Calculated properties

- NaCuTiS₃ (space group Pnma), F dopant on a S site, site 4c at 0.09 0.25 0.57: r2SCAN with HSE06 band edges (remark: further charges may be stable) E_ZPL (hole capture, initial charge 0) 0.70 eV
- Y₆WO₁₂ (space group R-3), W antisite on the Y site: r2SCAN with HSE06 band edges E_ZPL (hole capture, initial charge +2) 3.37 eV, Franck-Condon shift dFC for capture of a hole by a center of charge +2 1.11 eV, mean phonon energy Eph for capture of a hole by the +2 charge state 65 meV, lower bound on the electron–phonon coupling strength (Huang–Rhys S) for hole capture at defect charge +2 17.1, classical activation barrier to radiationless hole capture at a centre of charge +2 1.15 eV, luminescence peak if a centre of charge +2 captures a hole radiatively 2.26 eV
- CuAu-ordered CuInS₂, Cu antisite on the In site: hybrid DFT (HSE06) E_ZPL (hole capture, initial charge -2) 0.82 eV, Franck-Condon shift dFC for capture of a hole by a center of charge -2 0.09 eV, luminescence peak if a centre of charge -2 captures a hole radiatively 0.74 eV, photoluminescence linewidth at room temperature for recombination of a valence-band hole with the defect in charge state -2 0.16 eV
- Ca₂Pt₃O₈ (space group R-3m), Cl dopant on an O site, site 6c at 0 0 0.1: r2SCAN with HSE06 band edges (remark: further charges may be stable) zero-phonon energy for electron capture at a centre of charge +1 1.77 eV, relaxation energy for electron capture in charge state +1 0.76 eV, mean energy of the phonons coupled to electron capture by a center of charge +1 35 meV, lower bound on the Huang–Rhys factor S for electron capture in charge state +1 21.6, classical ΔEb for nonradiative electron capture at charge +1 0.34 eV, peak emission energy Eem for electron capture at charge +1 (if radiative) 1.01 eV
- CuMgVO4 (space group Cmcm), Cu on Mg's site: r2SCAN with HSE06 band edges E_ZPL (hole capture, initial charge -1) 1.34 eV
- t-LaVO₄, vanadium antisite on the La site: r2SCAN with HSE06 band edges E_ZPL (hole capture, initial charge 0) 2.70 eV
- galena (PbS) (space group Fm-3m), Pb on S's site: hybrid DFT (HSE06) E_ZPL (hole capture, initial charge -1) 0.46 eV, Franck-Condon shift dFC for capture of a hole by a center of charge -1 0.31 eV, mean phonon energy Eph for capture of a hole by the -1 charge state 17 meV, lower bound on the electron–phonon coupling strength (Huang–Rhys S) for hole capture at defect charge -1 18.2, classical activation barrier to radiationless hole capture at a centre of charge -1 0.02 eV
- alpha-GeTe, Al dopant on a Ge site: DD-RSH-CAM zero-phonon energy for electron capture at a centre of charge 0 0.32 eV, relaxation energy for electron capture in charge state 0 0.08 eV, peak emission energy Eem for electron capture at charge 0 (if radiative) 0.23 eV, spectral width of the emission at room temperature (e⁻ capture, initial q = 0) 0.16 eV
- stannite Cu₂HgSiTe₄, Cr dopant on a Cu site: hybrid DFT (HSE06) zero-phonon energy for electron capture at a centre of charge +1 0.65 eV, peak emission energy Eem for electron capture at charge +1 (if radiative) 0.55 eV
- tetragonal PbTiO₃ (space group P4mm), missing O atom, site 1b at 0.5 0.5 0.84: DD-RSH-CAM (remark: further charges may be stable) E_ZPL (hole capture, initial charge +1) 2.43 eV, classical activation barrier to radiationless hole capture at a centre of charge +1 0.24 eV, luminescence peak if a centre of charge +1 captures a hole radiatively 1.13 eV
- HfZr3O8 (space group P1), Mn on Hf's site: r2SCAN with HSE06 band edges E_ZPL (hole capture, initial charge -2) 3.08 eV
- MgNH (space group P6/m), Mg vacancy, site 6j at 0.07 0.43 0: r2SCAN with HSE06 band edges zero-phonon energy for electron capture at a centre of charge +2 2.31 eV
- Lu₄Hf₃O₁₂ (space group P-1), Nb dopant on a Hf site, site 1a at 0 0 0: r2SCAN with HSE06 band edges E_ZPL (hole capture, initial charge 0) 4.17 eV, Franck-Condon shift dFC for capture of a hole by a center of charge 0 1.07 eV, mean phonon energy Eph for capture of a hole by the 0 charge state 71 meV, lower bound on the electron–phonon coupling strength (Huang–Rhys S) for hole capture at defect charge 0 15.0, classical activation barrier to radiationless hole capture at a centre of charge 0 2.24 eV, luminescence peak if a centre of charge 0 captures a hole radiatively 3.10 eV
- HfO2 (space group Pca21), V on Hf's site: r2SCAN with HSE06 band edges (remark: further charges may be stable) zero-phonon energy for electron capture at a centre of charge 0 3.32 eV, relaxation energy for electron capture in charge state 0 1.35 eV, mean energy of the phonons coupled to electron capture by a center of charge 0 68 meV, lower bound on the Huang–Rhys factor S for electron capture in charge state 0 19.9, classical ΔEb for nonradiative electron capture at charge 0 0.73 eV, peak emission energy Eem for electron capture at charge 0 (if radiative) 1.98 eV
- In4As3P (space group P-43m), Ni on In's site: r2SCAN+rVV10 with HSE06 band edges (remark: further charges may be stable) E_ZPL (hole capture, initial charge -1) 0.34 eV, Franck-Condon shift dFC for capture of a hole by a center of charge -1 0.12 eV, mean phonon energy Eph for capture of a hole by the -1 charge state 21 meV, lower bound on the electron–phonon coupling strength (Huang–Rhys S) for hole capture at defect charge -1 5.4, classical activation barrier to radiationless hole capture at a centre of charge -1 0.11 eV, luminescence peak if a centre of charge -1 captures a hole radiatively 0.22 eV
- MgCN₂ (space group R-3m), Ce dopant on a Mg site: r2SCAN with HSE06 band edges E_ZPL (hole capture, initial charge 0) 3.71 eV, Franck-Condon shift dFC for capture of a hole by a center of charge 0 1.45 eV, mean phonon energy Eph for capture of a hole by the 0 charge state 58 meV, lower bound on the electron–phonon coupling strength (Huang–Rhys S) for hole capture at defect charge 0 24.9, classical activation barrier to radiationless hole capture at a centre of charge 0 0.88 eV, luminescence peak if a centre of charge 0 captures a hole radiatively 2.26 eV
- GaAl₂N₃ (space group Cc), Fe dopant on a Ga site: r2SCAN with HSE06 band edges zero-phonon energy for electron capture at a centre of charge +1 3.65 eV, relaxation energy for electron capture in charge state +1 0.55 eV, mean energy of the phonons coupled to electron capture by a center of charge +1 83 meV, peak emission energy Eem for electron capture at charge +1 (if radiative) 3.10 eV, spectral width of the emission at room temperature (e⁻ capture, initial q = +1) 0.53 eV
- Sr5V3O12F (space group P63/m), interstitial H: r2SCAN with HSE06 band edges (remark: further charges may be stable) E_ZPL (hole capture, initial charge -1) 4.13 eV, Franck-Condon shift dFC for capture of a hole by a center of charge -1 2.83 eV, luminescence peak if a centre of charge -1 captures a hole radiatively 1.30 eV, photoluminescence linewidth at room temperature for recombination of a valence-band hole with the defect in charge state -1 0.93 eV
- MgSO₄ (space group Pnma), vanadium dopant on a Mg site: r2SCAN with HSE06 band edges zero-phonon energy for electron capture at a centre of charge +1 4.38 eV, relaxation energy for electron capture in charge state +1 1.22 eV, mean energy of the phonons coupled to electron capture by a center of charge +1 100 meV, lower bound on the Huang–Rhys factor S for electron capture in charge state +1 12.2, classical ΔEb for nonradiative electron capture at charge +1 2.04 eV, peak emission energy Eem for electron capture at charge +1 (if radiative) 3.16 eV
- Ba3W2O9 (space group R-3c), interstitial O: r2SCAN with HSE06 band edges (remark: further charges may be stable) E_ZPL (hole capture, initial charge -2) 2.93 eV, Franck-Condon shift dFC for capture of a hole by a center of charge -2 1.61 eV, mean phonon energy Eph for capture of a hole by the -2 charge state 33 meV, lower bound on the electron–phonon coupling strength (Huang–Rhys S) for hole capture at defect charge -2 48.4, classical activation barrier to radiationless hole capture at a centre of charge -2 0.27 eV, luminescence peak if a centre of charge -2 captures a hole radiatively 1.32 eV
- Na₂BeB₂O₅ (space group C2/c), vanadium dopant on a Na site: r2SCAN with HSE06 band edges zero-phonon energy for electron capture at a centre of charge +2 4.22 eV
- ZnO (space group P63mc), C on O's site, site 2b at 1/3 2/3 0.96: r2SCAN with HSE06 band edges E_ZPL (hole capture, initial charge 0) 1.36 eV
- RbBaScSi₃O₉ (space group P2₁/c), missing O atom, site 4e at 0.1 0.71 0.0: r2SCAN with HSE06 band edges (remark: further charges may be stable) E_ZPL (hole capture, initial charge 0) 3.36 eV
- yavapaiite-type BaHf(PO₄)₂, O interstitial: r2SCAN with HSE06 band edges (remark: further charges may be stable) zero-phonon energy for electron capture at a centre of charge -1 3.47 eV
- HgCdO2 (space group C2/m), interstitial Cd: r2SCAN with HSE06 band edges (remark: further charges may be stable; The perfect crystal gains by a distortion that a defect or a carrier set off in the larger supercell, so it is probably unstable at 0 K, and these numbers are for the undistorted form) E_ZPL (hole capture, initial charge +1) 1.24 eV, luminescence peak if a centre of charge +1 captures a hole radiatively 0.95 eV
- chalcopyrite AgGaS2 (space group I-42d), interstitial Ga: r2SCAN with HSE06 band edges (remark: further charges may be stable) zero-phonon energy for electron capture at a centre of charge +3 1.15 eV, relaxation energy for electron capture in charge state +3 0.48 eV, mean energy of the phonons coupled to electron capture by a center of charge +3 21 meV, peak emission energy Eem for electron capture at charge +3 (if radiative) 0.67 eV, spectral width of the emission at room temperature (e⁻ capture, initial q = +3) 0.38 eV
- two-layer pseudowollastonite (CaSiO3) (space group C2/c), Cl on O's site, site 8f at 0.23 0.4 0.39: r2SCAN with HSE06 band edges E_ZPL (hole capture, initial charge -1) 4.18 eV, Franck-Condon shift dFC for capture of a hole by a center of charge -1 1.95 eV, mean phonon energy Eph for capture of a hole by the -1 charge state 62 meV, classical activation barrier to radiationless hole capture at a centre of charge -1 0.64 eV, luminescence peak if a centre of charge -1 captures a hole radiatively 2.23 eV, photoluminescence linewidth at room temperature for recombination of a valence-band hole with the defect in charge state -1 0.89 eV
- rock-salt SrO, Fe dopant on a Sr site: r2SCAN with HSE06 band edges E_ZPL (hole capture, initial charge 0) 2.43 eV, Franck-Condon shift dFC for capture of a hole by a center of charge 0 1.08 eV, mean phonon energy Eph for capture of a hole by the 0 charge state 44 meV, lower bound on the electron–phonon coupling strength (Huang–Rhys S) for hole capture at defect charge 0 24.4, classical activation barrier to radiationless hole capture at a centre of charge 0 0.42 eV, luminescence peak if a centre of charge 0 captures a hole radiatively 1.35 eV
- InNbO₄ (space group C2/m), missing O atom, site 4i at 0.13 0 0.99: r2SCAN with HSE06 band edges E_ZPL (hole capture, initial charge 0) 2.54 eV, Franck-Condon shift dFC for capture of a hole by a center of charge 0 1.30 eV, mean phonon energy Eph for capture of a hole by the 0 charge state 40 meV, lower bound on the electron–phonon coupling strength (Huang–Rhys S) for hole capture at defect charge 0 32.3, classical activation barrier to radiationless hole capture at a centre of charge 0 0.30 eV, luminescence peak if a centre of charge 0 captures a hole radiatively 1.24 eV
- zinc-blende GaAs (space group F-43m), Zr dopant on a Ga site: hybrid DFT (HSE06) E_ZPL (hole capture, initial charge 0) 1.05 eV, Franck-Condon shift dFC for capture of a hole by a center of charge 0 0.11 eV, luminescence peak if a centre of charge 0 captures a hole radiatively 0.95 eV, photoluminescence linewidth at room temperature for recombination of a valence-band hole with the defect in charge state 0 0.18 eV
- SrCa2BiN (space group P4/mmm), V on Ca's site: r2SCAN+rVV10 with HSE06 band edges (remark: further charges may be stable) zero-phonon energy for electron capture at a centre of charge +2 0.44 eV
- kyanite (Al₂SiO₅), vanadium dopant on an Al site, site 2i at 0.45 0.7 0.7: r2SCAN with HSE06 band edges zero-phonon energy for electron capture at a centre of charge +1 4.97 eV, relaxation energy for electron capture in charge state +1 1.09 eV, mean energy of the phonons coupled to electron capture by a center of charge +1 97 meV, lower bound on the Huang–Rhys factor S for electron capture in charge state +1 11.3, classical ΔEb for nonradiative electron capture at charge +1 3.44 eV, peak emission energy Eem for electron capture at charge +1 (if radiative) 3.88 eV